Task: estimate the HISS result for a hafnium vacancy defect in monoclinic hafnium dioxide (total magnetic moment 0 μB for q = -2 and 1 μB for q = -3, metastable configuration at q = -3) (remark: one charge is never the lowest (negative U); a lower electronic state was found; such values missed their lab check).
Answer: reorganisation energy λ for q = -2, starting at the q = -3 equilibrium geometry 3.83 eV and reorganisation energy λ for q = -3, starting at the q = -2 equilibrium geometry 4.42 eV

Q: What does DD-r²SCAN give for platinum substituting for silicon in beta-trisilicon tetranitride (N↑ − N↓ equivalent to 0 μB at q = 0 and 1 μB at q = -1) (remark: a lower electronic state was found; such values missed their lab check)?
A: The reorganisation energy λ for q = 0, starting at the q = -1 equilibrium geometry is 0.82 eV, the Huang–Rhys S of the final charge state 0 after a vertical transition at the geometry of charge state -1 is 27, the effective mode energy in charge state 0, one-dimensional 0/-1 configuration coordinate is 25 meV, the reorganisation energy λ for q = -1, starting at the q = 0 equilibrium geometry is 0.84 eV, the Huang–Rhys S of the final charge state -1 after a vertical transition at the geometry of charge state 0 is 25 and the effective mode energy in charge state -1, one-dimensional 0/-1 configuration coordinate is 27 meV.

Task: estimate the HSE06 result for substitutional rhenium in elemental silicon (N↑ − N↓ equivalent to 2 μB at q = +1 and 1 μB at q = 0) (remark: such values missed their lab check).
Answer: reorganisation energy λ for q = +1, starting at the q = 0 equilibrium geometry 0.06 eV, Huang–Rhys S of the final charge state +1 after a vertical transition at the geometry of charge state 0 1.6, effective mode energy in charge state +1, one-dimensional +1/0 configuration coordinate 35 meV, reorganisation energy λ for q = 0, starting at the q = +1 equilibrium geometry 0.06 eV, Huang–Rhys S of the final charge state 0 after a vertical transition at the geometry of charge state +1 1.6 and effective mode energy in charge state 0, one-dimensional +1/0 configuration coordinate 37 meV

Task: estimate the HSE06 result for interstitial Na in alpha-quartz SiO2 (space group P3221) (net spin 0 μB at charge +1 and 1 μB at charge 0) (remark: one charge is never the lowest (negative U); from an extrapolated curve; such values missed their lab check).
Answer: reorganisation energy λ for q = 0, starting at the q = +1 equilibrium geometry 2.62 eV

Q: What does HSE06 give for palladium substituting for silicon in 4H-carborundum (space group P63mc, No. 186) (at the h site of Si, total magnetic moment 0 μ_B for q = +2 and 1 μ_B for q = +1) (remark: such values missed their lab check)?
A: The reorganisation energy λ for q = +2, starting at the q = +1 equilibrium geometry is 0.27 eV, the Huang–Rhys S of the final charge state +2 after a vertical transition at the geometry of charge state +1 is 4.5, the effective mode energy in charge state +2, one-dimensional +2/+1 configuration coordinate is 47 meV, the reorganisation energy λ for q = +1, starting at the q = +2 equilibrium geometry is 0.29 eV, the Huang–Rhys S of the final charge state +1 after a vertical transition at the geometry of charge state +2 is 4.7 and the effective mode energy in charge state +1, one-dimensional +2/+1 configuration coordinate is 50 meV.

Task: estimate the DD-r²SCAN result for the oxygen self-interstitial in indium gallium zinc oxide (space group P2/m, No. 10) (ordered cations, spin moment of 0 μB in the +2 charge state and 1 μB in the +1 charge state) (remark: from an extrapolated curve; such values missed their lab check).
Answer: reorganisation energy λ for q = +2, starting at the q = +1 equilibrium geometry 2.43 eV and reorganisation energy λ for q = +1, starting at the q = +2 equilibrium geometry 4.64 eV

Task: estimate the DD-r²SCAN result for interstitial Pt in wurtzite GaN (space group P63mc) (net spin 0 μB at charge +2 and 1 μB at charge +1) (remark: a lower electronic state was found; such values missed their lab check).
Answer: reorganisation energy λ for q = +2, starting at the q = +1 equilibrium geometry 1.04 eV, Huang–Rhys S of the final charge state +2 after a vertical transition at the geometry of charge state +1 49, effective mode energy in charge state +2, one-dimensional +2/+1 configuration coordinate 19 meV, reorganisation energy λ for q = +1, starting at the q = +2 equilibrium geometry 0.72 eV, Huang–Rhys S of the final charge state +1 after a vertical transition at the geometry of charge state +2 44 and effective mode energy in charge state +1, one-dimensional +2/+1 configuration coordinate 14 meV